First-principles data

## rhombohedral NbCo₃Li₂O₈ (R-3m)
r2SCAN+rVV10 results
crystal density: 5.14 g/cm³
E_hull (compound itself excluded from the hull): 61 meV atom⁻¹
cohesive energy (E_coh): 5.37 eV/atom

## tetragonal Al₃Fe₄ (I4/mmm)
r²SCAN results
crystal density: 5.79 g/cm³
E_hull (compound itself excluded from the hull): 55 meV atom⁻¹
cohesive energy (E_coh): 4.39 eV/atom
electronic density of states at the Fermi level N(EF): 0.39 per eV per atom